{"compound": "cubic CaInF₆", "space_group": "Fm3̄m", "method": "HSE06", "remark": "doubtful: it includes the strain energy of another functional's geometry", "energy of formation [eV/atom]": -2.56}
{"compound": "YScAs", "space_group": "P4/nmm", "system": "(101) surface, 10.8 Å film", "method": "HSE06", "density of states within about 0.2 eV of the Fermi level [states/eV per atom]": 0.736}
{"compound": "orthorhombic inverse perovskite Sr₃SiO", "method": "LAK", "remark": "doubtful: it includes the strain energy of another functional's geometry", "energy of formation [eV/atom]": -1.45}
{"compound": "tetragonal Ti₂Co₅Cu", "space_group": "I4/mmm", "method": "EAM (force field)", "bulk modulus [GPa]": 145}
{"compound": "tetragonal Ca₂MgAg₄Al₃", "space_group": "P4̄m2", "system": "Ga substituting for Mg (Ga_Mg), 1 in 4", "method": "r2SCAN+rVV10", "density of states within about 0.4 eV of the Fermi level [states/eV per atom]": 0.481}
{"compound": "monoclinic Y₂PdGa₂", "space_group": "C2/m", "method": "vdW-DF-cx", "density of states within about 0.4 eV of the Fermi level [states/eV per atom]": 0.749}
{"compound": "hexagonal Hf₄C₂SbAs(112̄0) slab", "space_group": "P6̄m2", "system": "8.4 Å film", "method": "r2SCAN+D3(BJ)-ATM", "work function [eV]": 3.93}
{"compound": "monoclinic Zr₃W₃N₄(100) slab", "space_group": "C2", "system": "7.8 Å film", "method": "PBEsol", "density of states within about 0.2 eV of the Fermi level [states/eV per atom]": 0.503}